First-principles data

clean Mo(110) vs. amorphous HfO2 with 6.7 OH/nm², initial uptake of MoCl5 after the inhibitor 3-hexyne (100 Pa; a full layer wherever it stays), precursor at 10 Pa
functional: transition-state theory on r²SCAN+rVV10 (no better than guessing on published processes)
remark: this method missed its lab check on sticking probabilities; first steps on ideal surfaces, not a film's selectivity; one patch of a glass that a learned potential made; this approach missed its lab check on selectivity; uptake on HfO2 may be too high; uptake on Mo(110) is rough
log10(R_Mo(110)/R_HfO2) for uptake at 250 °C: 0.0